DFT results

With vdW-DF-C09, we obtain for LaC3O6H3 in R3m (fixed LuC3O6H3 cell) a computed bandgap energy of 3.5 eV.
Calculations on ordered Sc0.5Al0.5N in R-3m ((0001) in-plane biaxial strain of +3%, no out-of-plane cell relaxation) with HSE06 yield a computed bandgap energy of 1.6 eV.